With PBEsol+DMFT, we obtain for a (001)-oriented film of Co2Mo (~8 Å thick ({0001} of the parent hexagonal lattice), outermost Co replaced by Al) a largest long-lived d-shell local moment in the paramagnetic state of 0.381 Bohr magnetons, a maximum equal-time d-shell moment of 1.773 Bohr magnetons and a quasiparticle mass enhancement factor m*/m_b of 1.442. Calculations on a neutral Pd vacancy (site 2 of 5) in MnPd14Au (P4/mmm) (32-atom cell) with DFT-r2SCAN yield an average outward relaxation of the first-neighbor shell around the defect of -0.037 Å and a maximum atomic displacement in the host lattice of 0.044 Å. With DFT-r2SCAN, we obtain for Ba3Se2Po (P-3m1) an electron effective mass m* of 0.41 m_0. With DFT-PBEsol, we obtain for a neutral Sr vacancy (9-fold site) in Sr2HgP2 (Cmc21) (30-atom cell, from the pure elements) a defect formation energy of 4.3 eV. With DFT-HSE06, we obtain for the Ba2Zn2SiSn (11-20) surface (P-6m2) (9.0 Å thick) a theoretical smallest direct gap of 0.519 eV. Calculations on TaTlRa2O6 (Fm-3m) with DFT-PBEsol yield a formation energy from the elements of -2.4 eV atom⁻¹. Calculations on AlHfSr2O6 (Fm-3m) with MS-B86bl yield a DOS near E_F (about ±0.4 eV) of 0.471 states/eV per atom. With DFT-r2SCAN, we obtain for Ca_Ga (site 2 of 2) in monoclinic gallium(III) selenide (1 out of 20) a net spin magnetisation per cell of 1 Bohr magnetons and a largest on-site spin moment of 0.293 Bohr magnetons. With MACE-MPA-0 (machine-learned potential), we obtain for a neutral Mg-on-Pt antisite (next to 4 Al and 8 Pt) in MgPt6Al (P4/mmm) (32-atom cell, from the pure elements) a defect formation energy of -1.1 eV. Calculations on the Sn3PtRu2Mg3 (10-10) surface (P-62m) (6.5 Å thick) with DFT-r2SCAN (remark: doubtful) yield a DOS near E_F (about ±0.2 eV) of 0.599 states/eV per atom. With DFT-r2SCAN, we obtain for the GaZnSc2 (110) surface (Fm-3m) (7.0 Å thick) a surface energy of 1.4 J m-2. With DFT-PBEsol, we obtain for Ag_Cu (site 3 of 3) in Cu5Si2S7 (P1) (1 out of 10) a DOS near E_F (about ±0.4 eV) of 0.412 states/eV per atom. Calculations on the Pd3PtW2 (110) surface (Pmm2) (4.5 Å thick) with r2SCAN+SOC yield a DOS near E_F (about ±0.2 eV) of 0.764 states/eV per atom. Calculations on the Pd2Ca5 (001) surface (C2/c) (3.8 Å thick) with DFT-r2SCAN yield a mean nearest-neighbour distance of 2.840 Å, a film thickness measured between the outermost atomic centers of 3.499 Å and a closest atom–atom distance of 2.795 Å. With DFT-HSE06, we obtain for CuIr4RuW2 (P3m1) a DOS near E_F (about ±0.2 eV) of 0.552 states/eV per atom. Calculations on neutral N_i in FeMnScB2 (I-4m2) (vs. pure elements, 25 atoms/cell) with PET-OMat-S (machine-learned potential) yield a defect formation energy of -0.5 eV. Calculations on a neutral Sc-on-In antisite in Sc4In2O (I4/mmm) (35-atom cell) with DFT-HSE06 yield a DOS near E_F (about ±0.4 eV) of 0.393 states/eV per atom. With HISS, we obtain for the (001) surface of TlCdBr3 (Pnma) (15.2 Å film) an ionization potential (IP) of 7.2 eV. With DFT (LDA), we obtain for Lu_Sr in orthorhombic perovskite strontium stannate (Pnma) (1 out of 8) (remark: doubtful: it includes the strain energy of another functional's geometry) an energy of substitution of -0.2 eV. With Stillinger-Weber (force field), we obtain for ZnCd4SeTe4 (I-4m2) a modulus of rigidity (Hill average) of 21.50 GPa, a Hill-averaged Young's modulus of 55.91 GPa, a stiffness matrix element C11 of 79.61 GPa, a stiffness matrix element C12 of 26.53 GPa, a stiffness matrix element C13 of 34.63 GPa and a stiffness matrix element C33 of 68.69 GPa. With DFT-HSE06, we obtain for Sn4Au5 (I4/m) a DOS near E_F (about ±0.2 eV) of 0.353 states/eV per atom. Calculations on MoZr2Ti2C5 (R3m) with DFT-r2SCAN yield a DOS near E_F (about ±0.4 eV) of 0.242 states/eV per atom. With DFT-PBEsol, we obtain for neutral V_Sb in CaSb (P6_3/mmc) (32-atom cell, Sb-rich growth conditions) (remark: doubtful) a defect formation energy of 0.8 eV. With DFT-r2SCAN, we obtain for neutral Cu_Fe in AlCuFeTi (F-43m) (vs. pure elements, 32 atoms/cell) a defect formation energy of -0.7 eV. With DFT-r2SCAN, we obtain for B-niobium(V) oxide (C2/c) an electron effective mass m* of 1.25 m_0. Experimentally, Nb2O5 (phase not stated) has an electron mass of 3 m_e (density-of-states). With AM05, we obtain for Lu_Sc in a sheet of scandium iodide (1 out of 8) (remark: doubtful: it includes the strain energy of another functional's geometry) an energy of substitution of -0.2 eV. With PBEsol+DMFT, we obtain for K substituting for Ba (10-fold site) in Ba2V3O9 (P21) (1 in 4) a largest long-lived d-shell local moment in the paramagnetic state of 0.998 Bohr magnetons and a maximum equal-time d-shell moment of 1.642 Bohr magnetons. Calculations on TiAuAl (I4mm) with HISS yield a DOS near E_F (about ±0.4 eV) of 0.357 states/eV per atom. Calculations on the Ni3Co (100) surface (Imm2) (6.1 Å thick) with DFT-PBEsol yield a DOS near E_F (about ±0.2 eV) of 1.431 states/eV per atom, a spin polarization P close to the Fermi level of -76.55 % and a largest on-site spin moment of 1.978 Bohr magnetons. Calculations on Sn3Ge2Si (I-4m2) with HSEsol yield a theoretical electronic band gap of 0.3 eV. Calculations on CrMgRb2H6 (P-3m1) with LAK yield a theoretical electronic band gap of 0.7 eV. Calculations on the GaAgSr2 (110) surface (P4/mmm) (13.5 Å thick) with DFT-HSE06 yield a theoretical electronic band gap of 0.0 eV.